DFT results

Within r2SCAN, a cadmium atom occupying an indium lattice site (CdIn) (site 1 of 2) in tetragonal AlGaIn2N4 in I-4 (dopant: Cd, 25%) is found to have a unit-cell edge length a of 4.757 angstrom, a lattice parameter c of 9.295 angstrom, a mean distance between the dopant and its 4 nearest neighbours of 2.247 angstrom and a relative change in volume per atom of 0.760 %.
Within r2SCAN, a cadmium atom occupying an indium lattice site (CdIn) (next to 3 P and 1 Sb) in monoclinic Al3In3P5Sb in Pm (1 of 6 replaced) is found to have a unit-cell edge length a of 5.833 angstrom, a b-axis length of 3.998 angstrom, a lattice parameter c of 12.38 angstrom, a mean distance between the dopant and its 4 nearest neighbours of 2.602 angstrom and a relative change in volume per atom of -0.568 %.
tetragonal Au3La2 in I4/mmm was studied in r2SCAN, where its unit-cell edge length a equals 3.864 angstrom and its lattice parameter c equals 16.85 angstrom.
A hydrogen atom occupying an oxygen lattice site (HO) (site 3 of 3) in orthorhombic Ti2LaKO6 in Amm2 (1 of 24 replaced) was studied in PBEsol, where its unit-cell edge length a equals 7.787 angstrom, its b-axis length equals 5.500 angstrom, its lattice parameter c equals 5.500 angstrom, its mean distance between the dopant and its 2 nearest neighbours equals 2.057 angstrom and its relative change in volume per atom equals 0.069 %.
Within r2SCAN, rhombohedral RhNaSe2 in R3m is found to have a unit-cell edge length a of 3.768 angstrom and a lattice parameter c of 20.12 angstrom.
N substituting for C in Nb3Al2C in P4132 (1 in 4) was studied in r2SCAN, where its unit-cell edge length a equals 7.080 angstrom, its mean distance between the dopant and its 6 nearest neighbours equals 2.198 angstrom and its relative change in volume per atom equals -0.617 %.
Within r2SCAN, a tin atom occupying a gallium lattice site (SnGa) in tetragonal Ga4Zn2Ta in I4/mmm (1 of 16 replaced) is found to have a unit-cell edge length a of 5.567 angstrom, a lattice parameter c of 7.694 angstrom, a mean distance between the dopant and its 10 nearest neighbours of 2.843 angstrom and a relative change in volume per atom of 1.941 %.
orthorhombic PtZr3N in Cmcm was studied in r2SCAN, where its unit-cell edge length a equals 3.362 angstrom, its b-axis length equals 11.42 angstrom, its lattice parameter c equals 8.918 angstrom, its D_calc equals 9.365 g cm⁻³, its avg. NN distance r_NN equals 2.393 angstrom and its shortest interatomic distance d_min equals 2.287 angstrom.